Calculated properties

## ZnGaInO$_4$ in P2/m, nitrogen on the oxygen site (N$_{\mathrm{O}}$), Ga and Zn ordered in rows, charge +1, spin 1, on the O site with 2 Ga and 2 Zn at a mean 1.99 Å, about Cs symmetry, nucleus: In with 6 O at 2.15 to 2.25 Å, 3.12 Å from the atom with the most spin
DD-PBE0 on HSE06 geometries results
remark: this charge is never the stable one
¹¹⁵In nuclear quadrupole coupling constant: 194 MHz
local spin population from Voronoi analysis: -0.003 electrons

## bixbyite In$_2$O$_3$ in Ia$\bar{3}$, fluorine–magnesium complex (F$_{\mathrm{O}}$–Mg$_{\mathrm{In}}$), charge +1, spin 1/2, on the In site with 6 O at a mean 2.18 Å, about C1 symmetry, nucleus: In with 6 O at 2.12 to 2.29 Å, 2.29 Å from the atom with the most spin
HSE06 results
¹¹⁵In nuclear quadrupole coupling constant: 179 MHz
asymmetry of the EFG tensor: 0.52
local spin population from Voronoi analysis: -0.006 electrons
l = 0 projected spin population in the atom's PAW sphere: -0.002 electrons
p-orbital spin population in the atom's PAW sphere: -0.005 electrons
N$_d$↑ − N$_d$↓ in the atom's PAW sphere: -0.001 electrons